{"compound": "In3Ga2AlN6", "space_group": "Cm", "system": "C_N (site 6 of 6), 5.56% C substitution", "method": "DFT-PBEsol", "net spin moment of the cell [μB]": 0.999, "largest spin moment on one atom [μB]": 0.240}
{"compound": "FeCo4", "space_group": "Immm", "system": "(001) surface, 18.9 Å film", "method": "DFT-PBE", "net magnetic moment [μB/atom]": 1.85}
{"compound": "Mn3Ir", "space_group": "P63/mmc", "system": "(10-10) face, film thickness 8.9 Å", "method": "WC", "remark": "doubtful: it includes the strain energy of another functional's geometry", "surface energy [J/m2]": 3.10}
{"compound": "manganese phosphide", "space_group": "Pnma", "system": "(100) face, film thickness 7.7 Å", "method": "DFT-PBEsol", "density of states within about 0.2 eV of the Fermi level [states/eV per atom]": 0.863, "spin polarisation near the Fermi level [%]": -8.66, "largest spin moment on one atom [μB]": 1.970}
{"compound": "Ti2Mo3", "system": "slab cut parallel to the (100) plane, ≈13-Å-thick layer, film plane {211} in the underlying cubic frame, outermost Ti exchanged for Ta", "method": "DFT-PBEsol", "remark": "doubtful", "density of states within about 0.2 eV of the Fermi level [states/eV per atom]": 0.845}
{"compound": "AlB2-type yttrium diboride", "method": "r2SCAN+rVV10", "remark": "doubtful: it includes the strain energy of another functional's geometry", "formation energy [eV/atom]": -0.66}
{"compound": "MgSn2O3", "space_group": "P21/m", "system": "(010) face, film thickness 6.0 Å", "method": "PBE0@PBE", "computed band gap [eV]": 2.77}
{"compound": "In2Ga2Se3Te", "space_group": "Pm", "method": "DFT (LDA)", "remark": "doubtful: the gap is so narrow that the bands may be crossed or inverted", "computed smallest direct gap [eV]": 0.115}